Simulation summary

vdW-DF-C09 run on Cs2GeClBr3 (Immm) finished: mh* (harmonic average over directions) = 0.217 m0
PET-OMat-S (machine-learned potential) run on NaCuGa₂Te₄ (I4̄2m) finished: formation enthalpy = -0.4 eV atom⁻¹
optB88-vdW run on T-phase BiFeO₃, +3% uniaxial strain along [100], other dimensions held finished: highest spin magnetic moment among all atomic sites = 3.707 μB; vs observed: unstrained BiFeO3 (perovskite, R3c): ordered moment 3.7 μB (for Fe, neutron diffraction)
r2SCAN meta-GGA run on Zr₆Ge₂N (P3̄1m) finished: formation enthalpy = -0.6 eV atom⁻¹
r2SCAN meta-GGA run on Cu₄ZnGe (P1̄) finished: cell volume per atom = 13 Å^3/atom
r²SCAN-L run on NbAg₃ (P4/nmm), -1.5% uniaxial strain along [001] finished: DOS within ~0.2 eV of EF = 0.454 states/eV per atom
TM run on Cs₂K₃AuO₂Te (P4̄m2), on the lattice of K3Rb2AuO2Te (remark: doubtful) finished: mh* (harmonic average over directions) = 1.402 m0
r2SCAN meta-GGA run on Cs2K2Mg4Sb3As (I4mm) finished: B0 = 20 GPa